DFT results

At the r2SCAN level, C on O's site next to interstitial H in monoclinic HfO2 (P21/c) (on the O site with 3 Hf neighbours at a mean 2.08 Å, net spin 0 μB at charge +3 and 1 μB at charge +2, in a metastable form at charge +2) (remark: it has rearranged away from the named sites; one charge is never the lowest (negative U); such energies were too low in their lab check) shows a vertical photoionisation energy for electron release from charge state +2 of 1.93 eV.